DFT results

monoclinic BaTa2O6 (#12) by SG4 (remark: doubtful) → hole mass (harmonic mean over directions) 1.325 m_e
Zn7Ga3 (P-1), neutral Ga-on-Zn antisite (site 3 of 4), 30-atom cell, Zn-rich by PET-OMat-S (machine-learned potential) → formation energy -0.04 eV
tetragonal Sr2CuCrO3S (#129), nickel on the copper site, 12.5% Ni by r2SCAN+rVV10 (remark: doubtful: the run may have ended in a false, metastable or unconverged electronic or spin state) → computed widest gap near the Fermi level 0.925 eV, computed gap between filled and empty levels 0.000 eV
SrAgO2 (P4/mmm) by vdW-DF → density of states within about 0.4 eV of the Fermi level 0.218 states/eV per atom
orthorhombic Sr2Pt4Al3Si (#21), lead on the aluminum site (4-fold site), 1 in 9 by r2SCAN-L (remark: doubtful: it includes the strain energy of another functional's geometry) → substitution energy 1.62 eV
cubic HfMn4In (#216) by r2SCAN meta-GGA → density of states within about 0.4 eV of the Fermi level 0.605 states/eV per atom, spin polarisation near the Fermi level -5.10 %, largest spin moment on one atom 3.638 μB
monoclinic ordered Sc0.75Al0.25N (#10), neutral vacancy on the nitrogen sublattice (site 6 of 6), 32-atom cell, from the pure elements by PET-OMat-S (machine-learned potential) → formation energy 3.88 eV
trigonal TiV3C2P2 (#156), (11-20) face, 7.6 Å film by v2-sregTM → density of states within about 0.2 eV of the Fermi level 0.658 states/eV per atom
tetragonal ordered CdSe0.25Te0.75 (#115), neutral vacancy on the tellurium sublattice (site 2 of 2), 32-atom cell by HSE06 hybrid DFT → computed widest gap near the Fermi level 1.495 eV, computed gap between filled and empty levels 1.495 eV
orthorhombic Hf2Zn3Ga (#25), neutral vacancy on the zinc sublattice (next to 1 Ga and 2 Zn), 36-atom cell, from the pure elements by DFT (PBEsol) → formation energy 1.93 eV
Ti3Sn6S6PSe11 (Cm) by rVV10 → density of states within about 0.4 eV of the Fermi level 0.435 states/eV per atom
monoclinic Ba2Pd2LiAgZn2 (#6) by DFT-LDA → computed band gap 0.00 eV
Hf3S5Te (P3m1), Cl substituting for S (site 3 of 5), 1 in 20 by r2SCAN meta-GGA → density of states within about 0.4 eV of the Fermi level 0.258 states/eV per atom
Ta4NbMo2 (Cmmm) by DFT (PBEsol) → longitudinal speed of sound in a polycrystal 4.554 km/s, transverse speed of sound in a polycrystal 1.932 km/s, elastic Debye temperature 251.0 K
monoclinic ordered In0.625Al0.375As (#6), neutral vacancy on the indium sublattice (site 5 of 5), 32-atom cell by TASK → computed widest gap near the Fermi level 1.284 eV, computed gap between filled and empty levels 0.000 eV
InAl5P2As4 (P1) by HSE06 hybrid DFT → computed band gap 1.95 eV